First-principles data

r2SCAN+rVV10 gives the reaction O-AlEt2* → O-AlHEt* + CH2=CH2 (β-hydride elimination; following O-H* + AlEt3 → O-AlEt2* + C2H6; the grafted Al is bonded to one O and one OH of the surface) on α-cristobalite SiO2(101) with 4.9 single silanols per nm² (1.63 nm² cell) a Al-H distance at the transition state (a bond that the reaction forms) of 1.68 Å, a C-H distance at the transition state (a bond that the reaction breaks) of 1.71 Å, a Al-C distance at the transition state (a bond that the reaction breaks) of 2.08 Å and a lower bound on the transition state's imaginary frequency of 645 cm-1.